1. supported Ta2 cluster on low-cristobalite SiO$_2$(101) covered with OSiMe3 at 2.4 groups/nm² and OH at 2.4 groups/nm², lowest flat-lying form: r2SCAN+rVV10 (remark: may include a change of the surface itself; an atom lies within the surface; the flat form isn't level) minimum Ta-Ta interatomic distance in the cluster 2.33 Å, d$_{min}$(H_surf) 1.96 Å, Q$_{Bader}$ of the cluster 1.13 e, sum of the Hirshfeld spin moments of the cluster atoms 0.0 μB, cluster–support adhesion energy, E$_{adh}$ (gas-phase cluster fixed in the adsorbed geometry as reference, positive for binding) 2.40 eV
2. gaseous AuCl(PF3), name: chloro(trifluorophosphine)gold: binary-encounter-Bethe (BEB) theory on G0W0 levels//ωB97X-D3(BJ) (remark: not checked against measurements) total electron-impact ionization cross section Q$_{ion}$(12 eV) 0.491 Å², total electron-impact ionization cross section Q$_{ion}$(15 eV) 2.09 Å², total electron-impact ionization cross section Q$_{ion}$(20 eV) 4.87 Å², total electron-impact ionization cross section Q$_{ion}$(30 eV) 9.47 Å², total electron-impact ionization cross section Q$_{ion}$(50 eV) 13.6 Å², total electron-impact ionization cross section Q$_{ion}$(70 eV) 14.9 Å²
3. N(CH$_3$)$_3$ adsorbed on Al/Ru-terminated RuAl(110), 1.01 nm² cell: rev-vdW-DF2 (remark: at best metastable in rev-vdW-DF2) Φ at 3.0 adsorbates per nm² 2.89 eV, mean net charge per adsorbate from Bader analysis, coverage 3.0 per nm² -0.01 e, Φ at 3.9 adsorbates per nm² 2.50 eV, mean net charge per adsorbate from Bader analysis, coverage 3.9 per nm² -0.04 e
4. InSb (F-43m) with Ge on 3.12% of the Sb sites (4.5×10²⁰ cm⁻³), periodic array of neutral dopants, at the undoped r2SCAN+rVV10 lattice: DFT-r2SCAN (remark: not checked against measurements) spin–orbit coupling (SOC) contribution to the depth of E$_F$ below the valence band top for the pure host with rigid bands at the same hole density 0.161 eV
5. amorphous In-Ga-Zn oxide (In:Ga:Zn = 1:1:4), nearest metal to an H on metal at interstitial H (charge -1): DFT-r2SCAN (remark: such values missed their lab check; a learned potential made the glass; some sites include a lasting rearrangement of the glass; most sites probably have a lower form) mean absolute ⁶⁷Zn NQCC (C_Q) across 17 sites where that atom is Zn 19.6 MHz, 17-site minimum of the magnitude of C_Q = eQV_zz/h for Zn-67 where the atom in question is Zn 5.6 MHz, largest absolute ⁶⁷Zn NQCC (C_Q) of 17 sites with Zn in that position 36.1 MHz, ⁶⁷Zn C_Q magnitude std. dev. (1σ, 17 Zn sites) 8.0 MHz, average absolute quadrupolar coupling constant C_Q of Zn-67, 14 sites bonded to 3 O and 1 H 19.8 MHz, average absolute quadrupolar coupling constant C_Q of Zn-67, 3 sites bonded to 4 O and 1 H 18.6 MHz
6. orthorhombic perovskite PZO in #55, $\mathrm{Ga_{Zr}}$, with the pure elements as reservoirs: r2SCAN with HSE06 band edges (remark: not checked against measurements) defect formation energy at mid-gap 5.52 eV, energetically most favorable charge state, Fermi level halfway between VBM and CBM -1 e
7. amorphous-phase In$_2$O$_3$, In atom (bonded to 4 O; 2.69 Å from the defect) at interstitial H (charge -1; as a hydroxyl; nearest metals In at 2.7 Å, In at 2.8 Å, In at 2.9 Å, In at 3.2 Å and In at 3.7 Å): DFT-r2SCAN (remark: not checked against measurements; a learned potential made the glass; metals trap two of the electrons, and in HSE06 such forms are almost never as stable as charge +1; without the cell's charged background, about 0.2 eV higher per unit of positive charge; with the core hole its sign may differ) initial-state contribution to the In 1s binding energy shift from the average over In atoms in the defect-free film 0.50 eV, ΔE$_B$(In 1s, initial state) with respect to the same site in the defect-free cell 0.16 eV
8. one cobalt adatom on a 1×1 commensurate niobium overlayer two atomic layers thick on Ta(110): DFT-PBEsol (remark: not checked against measurements; functionals disagree on its spin; the added element's arrangement is assumed) minimum activation energy for surface diffusion by hopping 0.446 eV
9. aqueous equilibrium [Cd(C6H6O7)(H2O)3] + 2 H2O ⇌ [Cd(C6H5O7)(H2O)5]⁻ + H⁺, ligand, in any protonation state: citrate: r2SCAN-D4/SMD//B3LYP-D4 with 12 explicit outer waters (remark: the same calculation in ωB97M-V/SMD missed its lab check; the method's mean absolute error on like measurements is 2.6 log units) −log₁₀ K$_a$ (T = 25 °C) 1.3
10. m-zirconium dioxide, $\mathrm{Y_{Zr}}$, charge 0, spin 1/2, about C1 symmetry, nucleus: Zr with 7 O at 2.06 to 2.19 Å, 2.19 Å from the atom with the most spin: PBEsol on HSE06 geometries (remark: a lower, rearranged state exists; the isotropic part lacks core polarization) ⁹¹Zr anisotropic hyperfine coupling constant b (A∥ = a + 2b) 0.25 MHz
11. Rh(hfac)(CO)2 adsorbed on Rh(211) precovered with 5.6 CO per nm², 1.78 nm² cell, hfac: hexafluoroacetylacetonate: optB88-vdW//rev-vdW-DF2 (remark: the same calculation in rev-vdW-DF2 missed its lab check on clean surfaces) adsorption energy, with more negative values meaning stronger binding -2.55 eV
12. pristine (010) facet of Pnma NiSi (smallest lattice constant b), Cl atom (bonded to Ta; Cl-Ta 2.35 Å) of intact adsorbed TaCl5, coverage 0.89 per nm²: r2SCAN ΔSCF on r2SCAN+rVV10 geometries (remark: not checked against measurements; the thin slab distorts; the surface is metastable, as it has a lower form; at best metastable, as a reacted form is lower; a charge-transfer final state, so the main line may lie higher) ΔE$_B$(Cl 2p3/2) + Φ(adsorbate-free surface), relative to the average over 5 Cl bonded to Ta in gaseous TaCl$_5$ -3.15 eV, final-state (screening) part of the Cl 2p3/2 shift (relative to Cl bonded to Ta in gaseous TaCl5, a mean over 5 such atoms, after adding the adsorbate-free surface's work function) -2.10 eV